DFT results

amorphous InGaZnO<sub>4</sub> quenched at 270 K/ps, In atom (bonded to 5 O; 3.46 Å from the defect) at an O vacancy holding one H (charge +1; as H on metal; the missing O was bonded to 2 In and 2 Zn; nearest metals Zn at 1.7 Å, Zn at 2.0 Å, In at 2.1 Å, In at 3.0 Å and In at 3.5 Å)
functional: LAK on r2SCAN geometries
remark: such values missed their lab check, which had only other elements; a learned potential made the glass
¹¹⁵In C_Q: -223 MHz

amorphous In-Ga-Zn-O (In:Ga:Zn = 3:1:2), In atom (bonded to 6 O; 2.36 Å from the defect) at an O vacancy holding one H (charge -1; as H on metal; the missing O was bonded to 2 In, 1 Ga and 1 Zn; nearest metals Zn at 1.9 Å, Ga at 2.0 Å, In at 2.1 Å, In at 2.4 Å and Ga at 3.4 Å)
functional: LAK on r2SCAN geometries
remark: such values missed their lab check, which had only other elements; a learned potential made the glass; it may ionize in a larger cell; metals trap two of the electrons, and in HSE06 such forms are almost never as stable as charge +1
¹¹⁵In C_Q: 184 MHz

amorphous In-Ga oxide (In:Ga = 3:1), In atom (bonded to 6 O at 2.14 to 2.27 Å), defect-free, quenched sample 3
functional: HSE06 on r2SCAN geometries
remark: such values missed their lab check, which had only other elements; a learned potential made the glass
¹¹⁵In C_Q: -144 MHz

amorphous In-Ga-Zn-O (In:Ga:Zn = 1:3:2), In atom (bonded to 5 O; 2.56 Å from the defect) at an O vacancy holding one H (charge +1; as H on metal; the missing O was bonded to 2 In, 1 Ga and 1 Zn; nearest metals Ga at 1.7 Å, In at 2.1 Å, In at 2.6 Å, Zn at 2.6 Å and Ga at 3.7 Å)
functional: HSE06 on r2SCAN geometries
remark: such values missed their lab check, which had only other elements; a learned potential made the glass
¹¹⁵In C_Q: 454 MHz

amorphous In-Ga mixed oxide with a molar In-to-Ga ratio of 1:1, In atom (bonded to 7 O; 3.38 Å from the defect) at interstitial H (charge +1; as a hydroxyl; nearest metals In at 2.6 Å, In at 2.7 Å, In at 2.7 Å, In at 3.0 Å and Ga at 3.0 Å)
functional: LAK on r2SCAN geometries
remark: such values missed their lab check, which had only other elements; a learned potential made the glass; includes a lasting rearrangement of the glass
¹¹⁵In C_Q: 166 MHz

amorphous In-Ga-Zn oxide (In:Ga:Zn = 5:1:3), In atom (bonded to 5 O and 1 H; to 5 O without the defect; 1.91 Å from the defect) at interstitial H (charge -1; as H on metal; nearest metals In at 1.9 Å, In at 1.9 Å, In at 2.5 Å, In at 2.8 Å and Zn at 3.3 Å)
functional: HSE06 on r2SCAN geometries
remark: such values missed their lab check, which had only other elements; a learned potential made the glass; usually not the lowest form at this charge
¹¹⁵In C_Q: 179 MHz

amorphous In-Ga-Zn-O (In:Ga:Zn = 4:1:1), In atom (bonded to 5 O; 3.08 Å from the defect) at an O vacancy holding two H (charge 0; as two H on metals; the missing O was bonded to 3 In and 1 Ga; nearest metals In at 2.2 Å, In at 2.2 Å, In at 2.2 Å, Ga at 2.3 Å and In at 3.1 Å)
functional: HSE06 on r2SCAN geometries
remark: such values missed their lab check, which had only other elements; a learned potential made the glass
¹¹⁵In C_Q: -122 MHz

amorphous In-Ga-Zn-O (In:Ga:Zn = 4:2:3), In atom (bonded to 5 O and 1 H; to 6 O without the defect; 2.05 Å from the defect) at an O vacancy holding two H (charge +2; as one H on metal and a hydroxyl; the missing O was bonded to 3 In; nearest metals In at 2.0 Å, In at 2.2 Å, In at 2.2 Å, Ga at 3.0 Å and Zn at 3.1 Å)
functional: HSE06 on r2SCAN geometries
remark: such values missed their lab check, which had only other elements; a learned potential made the glass
¹¹⁵In C_Q: -317 MHz

amorphous In-Ga-Zn-O (In:Ga:Zn = 10:1:1), In atom (bonded to 6 O at 2.12 to 2.42 Å), defect-free, quenched sample 4
functional: LAK on r2SCAN geometries
remark: such values missed their lab check, which had only other elements; a learned potential made the glass
¹¹⁵In C_Q: 171 MHz

amorphous In-Ga-Zn-O (In:Ga:Zn = 2:1:1), In atom (bonded to 5 O at 2.07 to 2.26 Å), defect-free, quenched sample 3
functional: r2SCAN with semicore states
remark: such values missed their lab check, which had only other elements; a learned potential made the glass
¹¹⁵In C_Q: -75 MHz